Computed values

Task: estimate the WC result for delta-NbN (at a pressure of 5 GPa).
Answer: mean magnitude of the group velocity on the Fermi surface 8.831 10⁵ m/s

Task: estimate the PBEsol result for HgCdSTe (P4/mmm, tetragonal) (remark: doubtful).
Answer: mean magnitude of the group velocity on the Fermi surface 7.121 10⁵ m/s

Q: What does PBEsol give for ordered Cd<sub>0.5</sub>Zn<sub>0.5</sub>Se (R-3m, rhombohedral)?
A: The mean magnitude of the group velocity on the Fermi surface is 4.248 10⁵ m/s.

Task: estimate the PBEsol result for AgCoMg<sub>2</sub> (P4/mmm, tetragonal).
Answer: mean magnitude of the group velocity on the Fermi surface 4.189 10⁵ m/s

Q: What does PBEsol give for PdSe (P6<sub>3</sub>/mmc, hexagonal) (+1% uniaxial strain parallel to [0001])?
A: The mean magnitude of the group velocity on the Fermi surface is 4.375 10⁵ m/s, the total energy per atom referenced to zero strain is 0.505 meV per atom and the uniaxial stress (+ tensile, − compressive) is 0.984 GPa.

Q: What does rSCAN give for InTlMg<sub>2</sub> (F-43m, cubic) (remark: doubtful)?
A: The mean magnitude of the group velocity on the Fermi surface is 10.03 10⁵ m/s.

Q: What does PBEsol give for AuCu3-type Tl<sub>3</sub>Y?
A: The mean magnitude of the group velocity on the Fermi surface is 7.315 10⁵ m/s, the Hill-averaged shear modulus G<sub>H</sub> is 20.83 GPa, the Young's modulus (Voigt–Reuss–Hill average) is 55.90 GPa, the elastic constant C<sub>11</sub> is 80.22 GPa, the elastic constant C<sub>12</sub> is 48.27 GPa and the elastic constant C<sub>44</sub> is 24.88 GPa.

Task: estimate the BLYP result for B2 CoAl (Pm-3m) (at 2.5 GPa) (remark: doubtful).
Answer: mean magnitude of the group velocity on the Fermi surface 2.758 10⁵ m/s